Simulation summary

* SrMgAuGa [R3m]: HSE12 calculated band gap 0.0 eV
* CdI2-type nickel dioxide, +1.6% uniaxial strain along [1-100], other dimensions held: r²SCAN+D3(BJ) lowest optical phonon at the zone centre (negative if imaginary) 522.1 cm⁻¹
* YSbOS2 [P4/nmm]: r²SCAN+D3(BJ) lowest optical phonon at the zone centre (negative if imaginary) -160.6 cm⁻¹
* Cd2GeO4 [I-42m]: evGW0@r²SCAN calculated smallest direct gap 3.520 eV
* Zr6In3CAs2 [Cm]: MACE-MPA-0 (machine-learned potential) energy of formation -0.6 eV per atom
* 3C-BaOsO3: DFT-LDA lowest optical phonon at the zone centre (negative if imaginary) 131.5 cm⁻¹
* Zr4Ta4Se3S [I4mm], on the lattice of Ti4Ta4Se3S: rVV10 (remark: without LO-TO splitting) top optical phonon 378 cm⁻¹
* In3AlN3As [P3m1]: PET-OMat-S (machine-learned potential) energy of formation -0.1 eV per atom
* CoZn2Al6 [P-62m]: BEEF-vdW energy of formation -0.1 eV per atom
* Ti3Ag [Pm-3n], -1% biaxial strain in the (001) plane: PET-OMat-S (machine-learned potential) energy relative to the unstrained cell 2.636 meV/atom, mean in-plane stress, positive in tension -2.521 GPa
* Zn6S5Se [Pmm2]: r²SCAN+D4 calculated smallest direct gap 2.386 eV
* Ti2NbNi [Cmmm]: HSEsol density of states within about 0.4 eV of the Fermi level 0.806 states/eV per atom
* Cu3NbSe3Te [R3m]: MGGAC calculated band gap 1.5 eV
* Cs2K2ZnP2 [R-3m], +0.75% biaxial strain in the (11-20) plane: PET-MAD-S 1.6 (machine-learned potential) volume 39 Å³ per atom
* FeC2N2SeS [Cm]: r²SCAN (remark: not the ground state; doubtful: it includes the strain energy of another functional's geometry) energy of formation 0.1 eV per atom
* CrCu5 [P4/mmm], on the lattice of CrNi5: AM05 density of states within about 0.2 eV of the Fermi level 0.503 states/eV per atom
* PbSe (lead(II) selenide) [P21/m], at 1.5 GPa: r²SCAN (remark: without LO-TO splitting) top optical phonon 166 cm⁻¹
* TaIr2 [P2/m]: r²SCAN volume 15 Å³ per atom
* TiMnMo [Imma]: PBEsol+SOC density of states within about 0.2 eV of the Fermi level 0.799 states/eV per atom, largest spin moment on one atom 1.256 μB, largest orbital moment on one atom, in size 0.006 μB
* TiV2Sn [Ama2]: HSE03 calculated band gap 0.0 eV
* Cu3Sc3SiSe8 [P-4]: PET-OMAD-S (machine-learned potential) shear modulus (Hill average) 10.00 GPa, Young's modulus (Hill average) 28.11 GPa, elastic constant C11 63.83 GPa, elastic constant C12 36.90 GPa, elastic constant C13 47.20 GPa, elastic constant C33 57.60 GPa
* Zr4GaC2P [P-6m2]: PET-OMAD-S (machine-learned potential) bulk modulus 140 GPa
* Nb4Rh4Sn3Sb [P-43m], +1% biaxial strain in the (111) plane, other dimensions held: DFT-LDA density of states within about 0.4 eV of the Fermi level 0.909 states/eV per atom
* AgCuIn2SeS3 [P1]: GGA-PBEsol volume 23 Å³ per atom